HfSi5N8 (space group Pm), Ga substituting for Si (site 5 of 5), 1 in 15 by GGA-PBE (remark: doubtful: the moment doesn't fit the electron count, so bands are partly filled on this k-mesh) -> net spin magnetic moment per cell 0.704 μ_B, highest spin moment of any atom 0.144 μ_B
perovskite KNiF3 (space group Pm-3m), Ba substituting for K, 25% Ba by GGA-PBEsol (remark: doubtful: the cells may be in different spin or electronic states, so their differences needn't come from the stated change) -> net spin magnetic moment per cell 7 μ_B
SiGe (space group P-3m1), As substituting for Ge (site 2 of 3), 1 in 24 by LDA (remark: doubtful: the moment doesn't fit the electron count, so bands are partly filled on this k-mesh) -> net spin magnetic moment per cell 0.554 μ_B, highest spin moment of any atom 0.021 μ_B
ordered Hf$_{0.75}$Ti$_{0.25}$S$_2$ (space group P2/m), neutral v$_\text{S}$ (site 1 of 3), simulation box of 24 atoms by rev-vdW-DF2 -> net spin magnetic moment per cell 0.009 μ_B, highest spin moment of any atom 0.002 μ_B
ordered Ga$_{0.75}$Al$_{0.25}$N (space group P3m1), Sn$_\text{Al}$ (site 1 of 2), 16.7% Sn doping by WC (remark: doubtful) -> net spin magnetic moment per cell 0.360 μ_B, highest spin moment of any atom 0.059 μ_B
hexagonal dilithium peroxide, neutral v$_\text{Li}$ (site 1 of 2), simulation box of 32 atoms by GGA-PBEsol (remark: doubtful: the moment doesn't fit the electron count, so bands are partly filled on this k-mesh) -> net spin magnetic moment per cell 0.515 μ_B, highest spin moment of any atom 0.027 μ_B
delafossite AgLuO$_2$, Mn$_\text{Ag}$, 1/7 substitution by r²SCAN -> net spin magnetic moment per cell 4 μ_B, highest spin moment of any atom 3.951 μ_B
Zn$_3$Cd$_2$MgO$_6$ (space group P3m1), Al$_\text{Zn}$ (site 3 of 3), 16.7% Al doping by HSE (remark: doubtful) -> net spin magnetic moment per cell 0.000 μ_B, highest spin moment of any atom 0.000 μ_B
smithsonite (zinc(II) carbonate) (space group R$\bar{3}$c), neutral v$_\text{Zn}$, simulation box of 40 atoms by GGA-PBEsol (remark: doubtful: the moment doesn't fit the electron count, so bands are partly filled on this k-mesh) -> net spin magnetic moment per cell 1.811 μ_B, highest spin moment of any atom 0.095 μ_B
cubic perovskite barium metastannate, In$_\text{Ba}$, 1/8 substitution by GGA-PBEsol (remark: doubtful) -> net spin magnetic moment per cell 0.481 μ_B, highest spin moment of any atom 0.187 μ_B
ordered Ge$_{1.5}$Si$_{1.5}$N$_4$ (space group Pm), Ga$_\text{Si}$ (site 2 of 3), 1/6 substitution by GGA-PBE (remark: doubtful: the moment doesn't fit the electron count, so bands are partly filled on this k-mesh) -> net spin magnetic moment per cell 0.699 μ_B, highest spin moment of any atom 0.225 μ_B
ZrTiP2Cl2, Bi substituting for Ti in a sheet, 1 in 6 by r²SCAN -> net spin magnetic moment per cell 1 μ_B, highest spin moment of any atom 0.090 μ_B